DD-RSH-CAM gives CdGeN2 in Pna21 a calculated band gap by DD-RSH-CAM of 2.58 eV. DD-RSH-CAM gives ZnAl2GeN4 in I-42m a calculated band gap by DD-RSH-CAM of 4.92 eV.